Calculated properties

| compound | symmetry | system | theory | remark | result | expt. |
|---|---|---|---|---|---|---|
| orthorhombic Hg3SSeTe | #44 | neutral vacancy on the Hg sublattice (next to 2 Se and 2 Te), 30-atom simulation cell | HSE06 | - | calculated largest Eg near the Fermi energy 0.531 eV; calculated highest occupied to lowest unoccupied eigenvalue gap 0.531 eV | - |
| trigonal Hf2SnS3Se3 | #156 | Al-on-Sn substitution, 1-in-4 replacement | r2SCAN+rVV10 | doubtful: the moment doesn't fit the electron count, so bands are partly filled on this k-mesh | calculated largest Eg near the Fermi energy 0.536 eV; calculated highest occupied to lowest unoccupied eigenvalue gap 0.000 eV | - |
| tetragonal BaO2 | I4/mmm | B substituting for O, 1 in 16 | PBEsol | doubtful: the moment doesn't fit the electron count, so bands are partly filled on this k-mesh | calculated largest Eg near the Fermi energy 1.792 eV; calculated highest occupied to lowest unoccupied eigenvalue gap 0.000 eV | - |
| chalcopyrite copper aluminium ditelluride | - | Ir-on-Cu substitution, 1-in-8 replacement | HSE06 | - | calculated largest Eg near the Fermi energy 0.987 eV; calculated highest occupied to lowest unoccupied eigenvalue gap 0.000 eV | undoped CuAlTe2 (chalcopyrite, I-42d): band gap = 2.06 eV (300 K) |
| orthorhombic Pb4SSe2Te | #65 | - | HSE06 | - | calculated largest Eg near the Fermi energy 0.713 eV; calculated highest occupied to lowest unoccupied eigenvalue gap 0.713 eV | - |
| tetragonal CaWO4 (calcium wolframate) | #88 | Fe-on-W substitution, 25% Fe-doped | PBE0 | - | calculated largest Eg near the Fermi energy 4.262 eV; calculated highest occupied to lowest unoccupied eigenvalue gap 4.262 eV; total magnetization of the cell 2 Bohr magnetons; maximum local spin moment 1.518 Bohr magnetons | - |
| rhombohedral Ga5Al2N7 | #160 | In-on-Ga substitution (site 1 of 5), 20% In-doped | HSE06 | - | calculated largest Eg near the Fermi energy 2.215 eV; calculated highest occupied to lowest unoccupied eigenvalue gap 2.215 eV | - |
| monoclinic Sr5LuO12 | #8 | small pair separation | HISS | - | calculated largest Eg near the Fermi energy 5.051 eV; calculated highest occupied to lowest unoccupied eigenvalue gap 5.051 eV | - |